Simulation summary

A neutral Sc vacancy (site 2 of 3) in YSc3In2N6 in C2 (36-atom cell, from the pure elements) was studied in r²SCAN, where its formation energy equals 9.55 eV. Neutral antisite Si on the Ge sublattice (site 3 of 3) in orthorhombic Ge3Si in Pmc2_1 (Ge-rich limit, 32-atom supercell) was studied in HSE06 (remark: doubtful: it includes the strain energy of another functional's geometry), where its formation energy equals -0.10 eV. Within r²SCAN+rVV10, neutral antisite Se on the S sublattice (site 4 of 5) in monoclinic Mg2Pb5S5Se2 in Cm (42-site supercell, all Δμ = 0 relative to the elemental phases) is found to have a formation energy of 0.23 eV. Neutral antisite Ni on the Se sublattice (next to 2 Ni and 2 Pd) in orthorhombic Pd2NiSe4 in Imma (28-site supercell, all Δμ = 0 relative to the elemental phases) was studied in PET-OMat-S (machine-learned potential), where its formation energy equals 2.26 eV. Neutral antisite As on the Ge sublattice in monoclinic AgGeAsO5 in C2/c (32-site supercell, all Δμ = 0 relative to the elemental phases) was studied in SevenNet-0 (machine-learned potential), where its formation energy equals 2.04 eV. Within TM, neutral antisite Sb on the Y sublattice in monoclinic K2YSbTe4 in P2/m (32-site supercell, all Δμ = 0 relative to the elemental phases) (remark: doubtful: it includes the strain energy of another functional's geometry) is found to have a formation energy of 3.70 eV. Within MS-B86bl, a neutral Ba interstitial in trigonal BaMnWO6 in P312 (27-site supercell, all Δμ = 0 relative to the elemental phases) (remark: doubtful: it includes the strain energy of another functional's geometry) is found to have a formation energy of -0.70 eV. A neutral vacancy on the Mg sublattice (site 1 of 2) in rhombohedral Mg2Cd2Zn3O7 in R3m (42-site supercell, all Δμ = 0 relative to the elemental phases) was studied in PBEsol, where its formation energy equals 8.11 eV. A neutral vacancy on the Ag sublattice (site 2 of 4) in monoclinic Ag5Cu3 in Cm (Cu-rich limit, 32-atom supercell) was studied in PET-OMAD-S (machine-learned potential), where its formation energy equals 1.21 eV. A neutral vacancy on the Al sublattice (4-fold site) in rhombohedral LaIr2CoAl4 in R-3m (32-site supercell, all Δμ = 0 relative to the elemental phases) was studied in r²SCAN, where its formation energy equals 2.67 eV. Within r²SCAN+D4, neutral H at an interstitial site in hexagonal Mg3AlB8 in P6/mmm (48-site supercell, all Δμ = 0 relative to the elemental phases) (remark: doubtful: it includes the strain energy of another functional's geometry) is found to have a formation energy of 0.75 eV. A neutral vacancy on the C sublattice (site 3 of 6) in monoclinic GeSiC3 in Cm (30-site supercell, all Δμ = 0 relative to the elemental phases) was studied in LAK (remark: doubtful: it includes the strain energy of another functional's geometry), where its formation energy equals -1.77 eV. Within SevenNet-0 (machine-learned potential), a neutral vacancy on the Co sublattice in tetragonal Nb8RhCo2Sb4 in I-42m (30-site supercell, all Δμ = 0 relative to the elemental phases) is found to have a formation energy of 1.52 eV. Within r²SCAN+D4, a neutral O vacancy (next to 1 Al and 3 Ga) in CuGa4AlO8 in F-43m (28-atom cell, from the pure elements) is found to have a formation energy of 6.26 eV. A neutral vacancy on the Se sublattice (site 2 of 7) in monoclinic In7GaSe7S in Pm (32-site supercell, all Δμ = 0 relative to the elemental phases) was studied in HSE06+D3(BJ) (remark: doubtful: it includes the strain energy of another functional's geometry), where its formation energy equals 2.91 eV. Within r²SCAN, a neutral vacancy on the Ni sublattice (6-fold site) in monoclinic La2Ni3Ga2 in P2_1/m (28-site supercell, all Δμ = 0 relative to the elemental phases) is found to have a formation energy of 0.96 eV. A neutral vacancy on the Y sublattice in tetragonal YHfPt6 in P4/mmm (32-site supercell, all Δμ = 0 relative to the elemental phases) was studied in BEEF-vdW (remark: doubtful: it includes the strain energy of another functional's geometry), where its formation energy equals 4.82 eV. A neutral vacancy on the Ti sublattice in hexagonal Ca2TiIr3 in P6_3/mmc (36-site supercell, all Δμ = 0 relative to the elemental phases) was studied in HSE06 (remark: doubtful: it includes the strain energy of another functional's geometry), where its formation energy equals 3.52 eV. A neutral Ir vacancy (site 2 of 3) in TaIr5 in Cmmm (36-atom cell, Ta-rich) was studied in N12 (remark: doubtful: it includes the strain energy of another functional's geometry), where its formation energy equals 2.24 eV. Within r²SCAN, a neutral vacancy on the Ir sublattice (next to 3 Bi and 6 Y) in trigonal YIrBi in P31m (27-site supercell, all Δμ = 0 relative to the elemental phases) is found to have a formation energy of 0.35 eV. Within PBEsol, neutral antisite Ru on the Al sublattice (8-fold site) in tetragonal RuFe2Al3 in P4/mmm (24-site supercell, all Δμ = 0 relative to the elemental phases) (remark: doubtful: it relaxed to a cell whose proportions differ from the given one's by over 8%) is found to have a formation energy of 1.17 eV. Neutral Cu at an interstitial site in monoclinic BaNb2O6 (barium metaniobate) in C2/m (27-site supercell, all Δμ = 0 relative to the elemental phases) was studied in r²SCAN+D3(BJ) (remark: doubtful: it includes the strain energy of another functional's geometry), where its formation energy equals 2.54 eV. Within HSE06, a neutral vacancy on the Zr sublattice in trigonal Hf3Zr3NiSb2 in P31m (27-site supercell, all Δμ = 0 relative to the elemental phases) (remark: doubtful: it includes the strain energy of another functional's geometry) is found to have a formation energy of 3.36 eV. A neutral Si vacancy (14-fold site) in Ti3TaGe2Si6 in C222 (24-atom cell, from the pure elements) was studied in SCAN+rVV10 (remark: doubtful: it includes the strain energy of another functional's geometry), where its formation energy equals 2.36 eV. Within HSE06, a neutral vacancy on the Mg sublattice in tetragonal BaMg2Au2 in I4/mmm (25-site supercell, all Δμ = 0 relative to the elemental phases) (remark: doubtful: it includes the strain energy of another functional's geometry) is found to have a formation energy of 1.07 eV. Within PBEsol, neutral antisite Pt on the Pd sublattice (site 1 of 2) in monoclinic PtPd3Te8 in C2/m (36-site supercell, all Δμ = 0 relative to the elemental phases) is found to have a formation energy of -0.12 eV. A neutral Te interstitial in monoclinic Sc4GaTe2Se in P2/m (32-site supercell, all Δμ = 0 relative to the elemental phases) was studied in vdW-DF-C09 (remark: doubtful: it includes the strain energy of another functional's geometry), where its formation energy equals 1.71 eV. Within PBEsol, a neutral H interstitial in ScRuRh2B in P4/mmm (30-atom cell, from the pure elements) is found to have a formation energy of -0.67 eV. Within r²SCAN, a neutral vacancy on the Ti sublattice in hexagonal Zr3Ti3Ge2P in P-62m (27-site supercell, all Δμ = 0 relative to the elemental phases) is found to have a formation energy of 2.97 eV. Neutral Li at an interstitial site in triclinic In2Ga5Sb7 in P1 (28-site supercell, all Δμ = 0 relative to the elemental phases) was studied in TM (remark: doubtful: it includes the strain energy of another functional's geometry), where its formation energy equals -0.26 eV. A neutral Al interstitial in YGa6AlN8 in P-42m (32-atom cell, from the pure elements) was studied in HSE06 (remark: doubtful: it includes the strain energy of another functional's geometry), where its formation energy equals 4.02 eV. A neutral P vacancy (site 2 of 6) in In3GaAl2P6 in Pm (24-atom cell, from the pure elements) was studied in LAK (remark: doubtful: it includes the strain energy of another functional's geometry), where its formation energy equals 3.16 eV.